First-principles data

r2SCAN+D3(BJ) run on Ta2NbTiS8 (space group Pmm2) finished: density ρ = 5.360 g/cc, average nearest-neighbor distance ⟨dNN⟩ = 2.456 Å, length of lattice vector a = 3.319 Å, cell length b = 12.26 Å, unit-cell parameter c = 5.780 Å, mean distance between the titanium site and the 6 closest atoms = 2.451 Å
r2SCAN run on LiFeSeS (space group I212121) (remark: not the ground state; doubtful) finished: density ρ = 3.734 g/cc, average nearest-neighbor distance ⟨dNN⟩ = 2.229 Å, length of lattice vector a = 5.567 Å, cell length b = 5.592 Å, unit-cell parameter c = 9.934 Å, mean distance between the iron site and the 4 closest atoms = 2.174 Å
r2SCAN run on Li2CdSiSe2Te2 (space group C2) finished: density ρ = 4.359 g/cc, average nearest-neighbor distance ⟨dNN⟩ = 2.459 Å, length of lattice vector a = 13.33 Å, cell length b = 6.003 Å, unit-cell parameter c = 5.956 Å, interaxial angle β in the conventional cell = 114.9 degrees
r2SCAN run on MgCdZn2S4 (space group Cm) finished: density ρ = 3.788 g/cc, average nearest-neighbor distance ⟨dNN⟩ = 2.374 Å, length of lattice vector a = 13.06 Å, cell length b = 3.928 Å, unit-cell parameter c = 6.864 Å, interaxial angle β in the conventional cell = 99.77 degrees
r2SCAN run on ordered AlSb0.5As0.5 (space group P-4m2) finished: density ρ = 3.995 g/cc, average nearest-neighbor distance ⟨dNN⟩ = 2.536 Å, mean bond length at the As site for 4-fold coordination = 2.504 Å, mean bond length at the Sb site for 4-fold coordination = 2.634 Å
r2SCAN run on TaCu2In (space group Fm-3m), +3% biaxial strain in the (110) plane finished: density ρ = 11.17 g/cc, average nearest-neighbor distance ⟨dNN⟩ = 2.681 Å, minimum distance from Cu to its nearest neighbors = 2.679 Å, longest center-to-vertex distance in the Cu coordination polyhedron = 2.790 Å, (110) out-of-plane strain = -2.854 %
r2SCAN run on Sc2InGa3N6 (space group P-3m1) finished: density ρ = 6.480 g/cc, average nearest-neighbor distance ⟨dNN⟩ = 2.178 Å, length of lattice vector a = 3.126 Å, unit-cell parameter c = 15.08 Å, mean distance between the gallium site and the 6 closest atoms = 2.156 Å
r2SCAN run on ordered Sn0.25Si0.75 (space group R-3m) finished: density ρ = 3.580 g/cc, average nearest-neighbor distance ⟨dNN⟩ = 2.416 Å, length of lattice vector a = 4.045 Å, unit-cell parameter c = 39.85 Å, mean distance between the tin site and the 4 closest atoms = 2.549 Å